Calculated properties

## adsorbate-free Si(100) with buckled Si-Si dimers in a p(2×2) arrangement, surface Si atom (bonded to 3 Si, and to C of the adsorbate; 0.4 Å below the adsorbate-free surface's top heavy atom; one of 2 alike) beside intact adsorbed MgCp2, adsorbed at a surface density of 0.85 × 10¹⁴ per cm²
HSE06 ΔSCF on r2SCAN+rVV10 geometries results
remark: its lab check passed, but had no case like this; partly dissociated, with a bond stretched by over 18%
Si 2p3/2 XPS peak position on a binding-energy scale zeroed at the adsorbate-free surface's vacuum level and calibrated with one measured line: 104.68 eV
binding energy offset of the silicon 2p3/2 photoemission peak from the substrate's own peak: 0.39 eV

## dried a-SiO2 with strained, exposed Si atoms and 1.4 free OH groups per nm², surface Si atom (bonded to 4 O, and to N of the adsorbate; 1.4 Å below the adsorbate-free surface's top heavy atom) beside intact adsorbed SiMe2(NMe2)2, adsorbed at a surface density of 0.69 × 10¹⁴ per cm²
HSE06 ΔSCF on r2SCAN+rVV10 geometries results
remark: its lab check passed, but had no case like this; one small patch, and a learned potential made the glass; the surface is metastable, as it has a lower form
Si 2p3/2 XPS peak position on a binding-energy scale zeroed at the adsorbate-free surface's vacuum level and calibrated with one measured line: 109.18 eV
binding energy offset of the silicon 2p3/2 photoemission peak from the substrate's own peak: 0.33 eV

## bare (010) surface of NiSi (space group Pnma, b < a and b < c), surface Si atom (bonded to H, 4 Ni and Si; 0.1 Å below the adsorbate-free surface's top heavy atom) beside intact adsorbed SiH3Cl, adsorbed at a surface density of 0.89 × 10¹⁴ per cm²
RPBE ΔSCF on r2SCAN+rVV10 geometries results
remark: its lab check passed, but had no case like this; the thin slab distorts; the surface is metastable, as it has a lower form; partly dissociated, with a bond stretched by over 18%; at best metastable, as a reacted form is lower
Si 2p3/2 XPS peak position on a Fermi-referenced binding-energy scale calibrated with one measured line: 99.68 eV
binding energy offset of the silicon 2p3/2 photoemission peak from the substrate's own peak: 0.00 eV

## CoSi2(111) (bare, Si-Co-Si termination), surface Si atom (bonded to 3 Co and 3 Si, and to O of the adsorbate; 0.1 Å below the adsorbate-free surface's top heavy atom) beside reacted EtCOOH (split into C3H5O (on Co and Si) and OH (on Si)), adsorbed at a surface density of 0.91 × 10¹⁴ per cm²
PBEsol ΔSCF on r2SCAN+rVV10 geometries results
remark: its lab check passed, but had no case like this; other products may be lower
Si 2p3/2 XPS peak position on a Fermi-referenced binding-energy scale calibrated with one measured line: 99.86 eV
binding energy offset of the silicon 2p3/2 photoemission peak from the substrate's own peak: 0.28 eV

## amorphous Si3N4 with 4.3 NH2 and 4.3 NH per nm², surface Si atom (bonded to 3 N, and to O of the adsorbate; 1.4 Å below the adsorbate-free surface's top heavy atom) beside intact adsorbed RuO4, coverage 0.86 per nm²
HSE06 ΔSCF on r2SCAN+rVV10 geometries results
remark: its lab check passed, but had no case like this; one small patch, and a learned potential made the glass; the surface is metastable, as it has a lower form; a bond of the surface opens
Si 2p3/2 XPS peak position on a binding-energy scale zeroed at the adsorbate-free surface's vacuum level and calibrated with one measured line: 105.71 eV
binding energy offset of the silicon 2p3/2 photoemission peak from the substrate's own peak: 0.45 eV